Calculated properties

Within rev-vdW-DF2, COOH adsorbed on TiN(100) exposing both N and Ti atoms is found to have a nearest-neighbour O_ads–Ti_surf distance of 2.18 Å, a nearest-neighbour C_ads–Ti_surf distance of 2.27 Å, a maximum O-C bond length within the adsorbate of 1.35 Å and an O–H bond length in the adsorbate of 0.99 Å. Within rev-vdW-DF2, EtCOOH adsorbed on bare C54-TiSi2(001) (non-dissociative adsorption, θ = 0.64 nm⁻²) (remark: may include a relaxation of the slab itself; the thin slab distorts; the surface is metastable, as it has a lower form; a bond of the surface opens) is found to have a shortest interfacial O-Ti bond, adsorbate O to substrate Ti of 2.15 Å. H2O2 adsorbed on the hydroxylated anatase TiO2 (001) surface (4.7 terminal OH nm⁻²) (non-dissociative adsorption, θ = 0.78 nm⁻²) was studied in r2SCAN+rVV10 (remark: the real surface's reconstruction is left out), where its shortest interfacial O-Ti bond, adsorbate O to substrate Ti equals 2.26 Å, its shortest O-H···O hydrogen bond length, from the adsorbate's H to the acceptor equals 1.88 Å, its largest Δd(O-H) on adsorption equals 0.017 Å and its largest change in O–O bond distance upon adsorption equals -0.009 Å.